Formula	Symmetry	System	Functional	Remark	Result
LaY₂RhPd₂Al₃	Amm2, No. 38	-	DFT-LDA	-	volume per atom 19.3 Å^3/atom
BaMn₂NP	Cmcm, No. 63	at 5 GPa	PBEsol+DMFT	not the ground state	largest paramagnetic-state d-shell local moment at long times 1.815 μ_B; highest instantaneous on-site magnetic moment of the d electrons 2.623 μ_B; quasiparticle mass renormalization 4.009
ZrS₂I₂	P1̄, No. 2	+1% biaxial strain in the (001) plane	HSE06+D3	-	first-shell Zr bond distance (max.) 3.384 Å; strain perpendicular to the (001) plane -0.545 %
Sn₂CdBi₂	I4/mmm, No. 139	-	DFT-LDA	-	density of states within about 0.2 eV of the Fermi energy 0.515 states/eV per atom